Calculated properties

According to GGA-PBEsol, calcium and molybdenum co-doped HfO2, monoclinic P21/c polymorph, 3.12% and 3.12% of cation sites respectively (stress-free, Hf30CaMoO64 SQS supercell, one configuration) (remark: not checked against measurements) has a theoretical band gap (counting any defect levels) of 1.63 eV.
At the LDA level, tetragonal (P42/nmc) HfO2 doped with 12.5 at.% Ce (cation basis) (coherent with the (001) plane of the polar phase at -2% biaxial strain, in its own most stable orientation, one SQS supercell (Hf28Ce4O64)) (remark: not checked against measurements; the tetragonal cell is distorted, and is tetragonal only on average) shows a theoretical band gap (counting any defect levels) of 2.16 eV.
At the HSE06 on r²SCAN+rVV10 geometries level, polar orthorhombic (Pca21) HfO2 with Be on 3.12% of the cation sites and compensating vacancies on 1.56% of the O sites ((001) film at 0% biaxial strain, one quasi-random Hf31BeO63 cell, lowest unconstrained path found for polarization reversal in 32 formula units) shows a theoretical band gap (at the transition state) of 5.06 eV.
According to r²SCAN+rVV10, rocksalt-structured Al0.67Sc0.33N with 2.08% of its cation sites taken by Ca and 2.08% by Si (stress-free, Al30Sc16SiCaN48 SQS supercell, one configuration) (remark: the same calculation in HSE06 missed its lab check) has a theoretical band gap (counting any defect levels) of 1.57 eV.
According to HSE06 on r²SCAN+rVV10 geometries, AlN, layered hexagonal, buckling suppressed by constraint, cation-site dopants Ca (8.33%) and Hf (8.33%) (+2% biaxial strain relative to the wurtzite phase's (0001) plane, one Al40Ca4Hf4N48 SQS cell) (remark: this method missed its lab check) has a theoretical band gap (counting any defect levels) of 2.94 eV.
According to GGA-PBEsol, lanthanum-doped o-HfO2 (Pbcn), dopant content 6.25% of cation sites, compensating oxygen-vacancy content 1.56% of oxygen sites (coherent with the (111) plane of the polar phase at +1% biaxial strain, in its own most stable orientation, one SQS supercell (Hf30La2O63)) (remark: not checked against measurements) has a theoretical band gap (counting any defect levels) of 3.59 eV.
At the HSE06 on r²SCAN+rVV10 geometries level, t-phase Hf0.5Zr0.5O2 (P42/nmc) with 3.12% Sr (cation-site basis) and 1.56% compensating O vacancies (O-site basis) (coherent with the (001) plane of the polar phase at -3% biaxial strain, in its own most stable orientation, one SQS supercell (Zr16Hf15SrO63)) (remark: not checked against measurements) shows a theoretical band gap (counting any defect levels) of 5.62 eV.
At the HSE06 on r²SCAN+rVV10 geometries level, HfO2:(Sc,P) in the polar Pca2₁ phase, on 6.25% and 6.25% of cation sites respectively (stress-free, Hf28Sc2P2O64 SQS supercell, one configuration) (remark: not checked against measurements) shows a theoretical band gap (counting any defect levels) of 5.93 eV.
At the HSE06 on r²SCAN+rVV10 geometries level, wurtzite-type ZnO with lithium substituted on 4.17% and boron on 4.17% of the cation sites (fully relaxed, one Zn44Li2B2O48 SQS, lowest unconstrained polarization switching pathway found for 48 f.u.) shows a theoretical band gap (at the transition state) of 2.64 eV.
At the r²SCAN+rVV10 level, barium and tantalum co-doped Hf0.5Zr0.5O2, monoclinic P21/c polymorph, 3.12% and 6.25% of cation sites respectively (stress-free, Zr15Hf14Ta2BaO64 SQS supercell, one configuration) (remark: not checked against measurements) shows a theoretical band gap (counting any defect levels) of 3.80 eV.
At the HSE06 on r²SCAN+rVV10 geometries level, polar Pca2₁ Hf0.5Zr0.5O2 containing Sr on 6.25% of cation sites together with compensating O-site vacancies on 3.12% of O sites ((111) film, biaxial strain ε = +2%, one Hf15Zr15Sr2O62 quasirandom cell, lowest-lying unconstrained +P to −P path found, 32 f.u.) shows a theoretical band gap (at the transition state) of 5.41 eV.
At the r²SCAN+rVV10 level, t-phase Hf0.5Zr0.5O2 (P42/nmc) with 6.25% Tb (cation-site basis) and 1.56% compensating O vacancies (O-site basis) (stress-free, Hf15Zr15Tb2O63 SQS supercell, one configuration) (remark: not checked against measurements; 4f levels left out) shows a theoretical band gap (counting any defect levels) of 4.65 eV.